First-principles data

HSE12+SOC predicts that a two-dimensional crystal of ZnSbI (Cmcm) (2-layer stack) has a calculated lowest direct bandgap of 1.513 eV.
rVV10 predicts that lead tin sulfide (PbSnS2) (P21/c) has a calculated lowest direct bandgap of 1.054 eV.
HSE predicts that the (010) facet of lanthanum tungsten nitride (La2WN4) (Fddd) (thickness t = 10.6 Å) has a calculated lowest direct bandgap of 2.206 eV.
HSE03 gives the (010) surface of Tl2ZrSe3 (P21/m) (6.0 Å film) a calculated lowest direct bandgap of 1.974 eV.
HSE gives the Ca2CdAsSb(100) surface (Cmc21) (thickness t = 8.8 Å) a calculated lowest direct bandgap of 1.114 eV.
HSE03+SOC predicts that the (10-11) facet of yttrium scandium oxide (YScO3) (R-3) (thickness t = 18.2 Å) has a calculated lowest direct bandgap of 4.203 eV.
rMGGAC gives the (11-20) surface of GaAl4P2As3 (R3m) (7.9 Å film) a calculated lowest direct bandgap of 2.046 eV.
HISS predicts that the (001) facet of lanthanum vanadium oxide (LaVO4) (I41/a) (thickness t = 5.9 Å) has a calculated lowest direct bandgap of 5.751 eV.
LDA gives the (101) surface of NaAlH4 (I41/a) (13.5 Å film) a calculated lowest direct bandgap of 4.244 eV.
r²SCAN gives the (11-20) facet of Ba-Cu-Bi compound BaCuBi (P-6m2) (thickness t = 9.3 Å) a calculated lowest direct bandgap of 0.567 eV.
HISS gives the SnGeO4(001) surface (Pmmm) (thickness t = 9.8 Å) a calculated lowest direct bandgap of 3.645 eV.
HSE predicts that the WSTe(001) surface (F-43m) (thickness t = 5.1 Å) (remark: doubtful) has a calculated lowest direct bandgap of 0.578 eV.